LDA (VWN) predicts that MoTaTe4 [P-6m2] has a density of states within about 0.2 eV of the Fermi energy of 0.550 states/eV per atom.
PBE+D3+SOC predicts that half-Heusler AuMgSn (+2.4% uniaxial strain along [110], other dimensions held) has a density of states within about 0.2 eV of the Fermi energy of 0.342 states/eV per atom and an avg. Fermi velocity v_F of 9.223 10⁵ m/s.